DFT-r2SCAN gives Ag$_2$VO$_2$(PO$_4$) (No. 12) a separation between the self-trapped electron level and the bottom of the conduction band of 1.15 eV and a self-trapping energy of the electron polaron of 0.51 eV.
r2SCAN+rVV10 gives La$_{32}$CTe$_{23}$(100) surface (No. 82) a vacuum work function of 3.16 eV.
r2SCAN+rVV10 predicts that alpha-LiGaO$_2$(0001) surface has a surface energy per unit area of 1.33 J/m².
DFT-r2SCAN gives CuSc$_5$S$_8$(311) surface (No. 216) a surface energy per unit area of 0.56 J/m².
DFT-r2SCAN predicts that Ca$_2$TiO$_4$ (No. 55) has an elastic shear modulus of 80 GPa and a Young's modulus E of 202 GPa.
r2SCAN+U+rVV10 predicts that the (11-23) surface of MnAlI3 (R-3) (remark: perhaps lowered by a distortion) has a surface energy per unit area of 0.17 J/m².
DFT-HSE06 gives Ga(OH)$_2$Cl (No. 12) a computed band gap of 5.45 eV.
DFT-HSE06 gives Ag$_3$SbS$_4$ (No. 31) a mean atomic volume of 24.6 Å^3/atom.
r2SCAN+rVV10 gives NiAs-type BaO(20$\bar{2}$3) surface a surface energy per unit area of 0.82 J/m².
r2SCAN+rVV10 predicts that Cd$_3$ZnTe$_2$Se$_2$(230) surface (No. 31) has a surface energy per unit area of 0.37 J/m².
DFT-HSE06 gives Sn$_7$H (No. 164) (remark: without spin-orbit coupling) a computed band gap of 0.05 eV.
DFT-r2SCAN gives CsLuO$_2$ (No. 166) a net spin moment of 0.00 Bohr magnetons per atom.
r2SCAN+rVV10 predicts that MoReON$_3$H$_2$ (No. 6) has a ΔE$_f$ of -0.74 eV/atom.
DFT-r2SCAN predicts that In$_{19}$AlSb$_4$As$_{16}$(2$\bar{2}$1) surface (No. 1) has a surface energy per unit area of 0.47 J/m².
DFT-HSE06 predicts that GaAsO3 (P-1) has a computed smallest direct gap of 5.22 eV.
r2SCAN+rVV10 gives Cs$_3$ZnVSe$_5$ (No. 12) a mean atomic volume of 34.9 Å^3/atom.
DFT-r2SCAN predicts that Mg$_4$CoIr$_6$P$_6$ (No. 229) has an elastic shear modulus of 66 GPa and a Young's modulus E of 172 GPa.
DFT-r2SCAN gives the (30-4) surface of GeSi4C5 (P21) a surface energy per unit area of 2.71 J/m².
DFT-r2SCAN predicts that SrAgAsO$_4$(010) surface (No. 63) has a surface energy per unit area of 0.64 J/m².
DFT-r2SCAN predicts that Cu$_2$CdGe$_3$S$_8$ (No. 81) has a net spin moment of 0.00 Bohr magnetons per atom.
DFT-r2SCAN predicts that NaAc3CdO6 (R-3c) has a computed band gap of 2.84 eV.
DFT-r2SCAN gives HfTa$_2$C$_3$(001) surface (No. 129) a vacuum work function of 3.51 eV.
DFT-HSE06 predicts that GdIn17SnSe8S9 (P3m1) has a computed band gap of 1.09 eV.
DFT-r2SCAN predicts that Hf3Sn7O20 (Cmmm) has a density of 7.62 g/cm3, an energy relative to competing phases of 25 meV atom⁻¹ and a cohesive energy of 5.71 eV/atom.
r2SCAN+rVV10 gives YHfTe$_4$ (No. 10) a mean atomic volume of 32.5 Å^3/atom.
DD-RSH-CAM with spin-orbit coupling gives Rb$_2$MgZn$_2$Si$_2$H$_{12}$ (No. 166) a computed DD-RSH-CAM minimum direct gap minus fundamental gap of 0.00 eV.
DFT-r2SCAN gives Zn$_3$Si$_2$P$_2$Se$_4$(105) surface (No. 122) (remark: may be polar) a surface energy per unit area of 0.73 J/m².
DFT-r2SCAN predicts that TlBiS2 (P63/mmc) has a net spin moment of 0.00 Bohr magnetons per atom.
DFT-r2SCAN gives Ta$_7$B$_2$C$_6$ (No. 194) a net spin moment of 0.00 Bohr magnetons per atom.
optB86b-vdW gives In$_5$O$_5$(OH)Cl$_4$ (No. 11) a ΔE$_f$ of -1.51 eV/atom.
DFT-r2SCAN predicts that the (010) surface of IrInSi3P4 (P1) has a surface energy per unit area of 1.15 J/m².
DFT-r2SCAN predicts that Ca$_3$CuGa$_2$P$_3$S (No. 160) (non-spin-polarized) has a computed band gap of 0.77 eV.